Calculated properties

monoclinic PtAgAu3 [C2/c, #15] by DFT (r2SCAN) -> formation energy per atom -0.02 eV/atom
trigonal Ra3Sc2UO9 [P-3m1, #164] by DFT (r2SCAN) -> formation energy per atom -3.46 eV/atom
K5PaTe5 [C2/m] by r2SCAN+rVV10 -> formation energy per atom -1.17 eV/atom
trigonal Ti3Pd4Sn2 [P-3m1, #164] by DFT (r2SCAN) -> formation energy per atom -0.59 eV/atom
rhombohedral V7Fe6 [R-3m, #166] by DFT (r2SCAN) -> formation energy per atom 0.00 eV/atom
C12H13BrO2 [C2] by r2SCAN+rVV10 -> formation energy per atom -0.19 eV/atom
Ca2OTe [P4/nmm] by DFT (r2SCAN) -> formation energy per atom -2.54 eV/atom
orthorhombic NaCrPaS4 [Imma, #74] by DFT (r2SCAN) -> formation energy per atom -1.48 eV/atom
Zr4NiP [P4/mcc] by DFT (r2SCAN) -> formation energy per atom -0.70 eV/atom
monoclinic Li2CuBr4 [C2/m, #12] by DFT (r2SCAN) -> formation energy per atom -1.16 eV/atom
triclinic Ca2PtTe4O10Cl2 [P-1, #2] by DFT (r2SCAN) -> formation energy per atom -1.56 eV/atom
monoclinic LuNiF6 [C2/m, #12] by r2SCAN+U -> formation energy per atom -3.06 eV/atom
hexagonal AgAu4Bi [P6/mmm, #191] by DFT (r2SCAN) -> formation energy per atom 0.07 eV/atom
orthorhombic Cs2CuNbS4 [Fddd, #70] by r2SCAN+rVV10 -> formation energy per atom -1.30 eV/atom
monoclinic Y2Co2Si2C [C2/m, #12] by DFT (r2SCAN) -> formation energy per atom -0.68 eV/atom
hexagonal Zr2VFe3 [P63/mmc, #194] by DFT (r2SCAN) -> formation energy per atom -0.14 eV/atom